{"compound": "Gd2O2Te", "space_group": "I4/mmm", "method": "PBEsol+SOC", "net moment [μB per atom]": 2.78}
{"compound": "RhSbS", "space_group": "Pmn21, No. 31", "system": "same cell size and shape as RhAsS", "method": "PET-MAD-S 1.6 (machine-learned potential)", "bulk modulus [GPa]": 227}
{"compound": "gallium(III) sulfide (Ga2S3)", "space_group": "I41md, No. 109", "system": "under uniaxial strain of -2% in the [001] direction", "method": "PBEsol+D3", "calculated smallest direct gap [eV]": 2.798, "expt.": "unstrained Ga2S3 (Cc): band gap = 2.8 eV"}
{"compound": "La7YO12", "space_group": "Pm", "system": "at 6 GPa", "method": "r²SCAN", "volume [Å³ per atom]": 14.7}
{"compound": "MgTa2O6", "space_group": "C2/m", "method": "CHGNet 0.3.0+D3(BJ) (machine-learned potential)", "lowest optical phonon at the zone centre (negative if imaginary) [cm⁻¹]": -137.3}
{"compound": "C4S6", "space_group": "P21/c, No. 14", "method": "GGA-PBEsol", "remark": "doubtful", "mean electron mass [electron masses]": 1.60}
{"compound": "MgZn5Se2Te4", "space_group": "P3m1", "method": "PET-OMat-S (machine-learned potential)", "lowest optical phonon at the zone centre (negative if imaginary) [cm⁻¹]": 24.31}
{"compound": "Cd3SeTe2", "space_group": "I4/mmm, No. 139", "method": "WC", "density of states within about 0.2 eV of the Fermi level [states/eV per atom]": 0.371}